With r2SCAN meta-GGA, we obtain for Ge migration by the vacancy mechanism in Al2O3 (R-3c) (corundum, on Al's site, paired with a vacancy of Al, charge -2) a migration barrier (within the (0 0 1) plane) of 2.31 eV, a top of the highest hop in which the guest moves of 2.31 eV and a upper bound on the migration barrier (in all three dimensions) of 2.54 eV.
With HSE06 hybrid DFT, we obtain for manganese diffusing interstitially in InGaZnO4 (P2/m, no. 10) (ordered crystalline, q=+2, unpaired electrons: 5) (remark: In r2SCAN a form with the displaced host atom further from the guest, or the host further rearranged, lies up to 0.4 eV below the lowest compact form) a migration barrier (along [0 1 0]) of 0.66 eV.
Calculations on phosphorus diffusing interstitially in MgO (Fm-3m, no. 225) (rock-salt, q=-1) with HSE06 hybrid DFT yield a migration barrier (in all three dimensions) of 1.22 eV.
Calculations on Ru migration by the interstitial mechanism in SiC (4H, charge 0) with RPA+ on r2SCAN's orbitals (remark: this method missed its lab check) yield a migration barrier (within the (0 0 1) plane) of 1.71 eV.
Calculations on Ni migration by the interstitial mechanism in GaP (zinc-blende, charge 0) with HSE06 hybrid DFT yield a migration barrier (in all three dimensions) of 0.64 eV.
With CCSD(T) embedded in RPA+, we obtain for silicon diffusing interstitially in Y2O3 (bixbyite, q=0) (remark: this method missed its lab check) a migration barrier (in all three dimensions) of 1.54 eV.
Calculations on vacancy-assisted diffusion of substitutional fluorine on oxygen sites in ZnO (P63mc, no. 186) (wurtzite, q=+3) with HSE06 hybrid DFT (remark: The guest and the vacancy have formal charges of one sign, so they may repel, and be kept together only by the definition; The lowest form's or the saddle's largest moves, in the smaller cell and then in HSE06, add up to over 0.8 Å, so HSE06's value is less sure) yield a migration barrier (within the (0 0 1) plane) of 1.38 eV and a top of the highest hop in which the guest moves of 0.97 eV.
Calculations on magnesium vacancy diffusion in double perovskite Ca2MgWO6 (ion charge: 2, path: the easiest) with HSE06 on a learned potential's paths yield a migration barrier of 5.53 eV.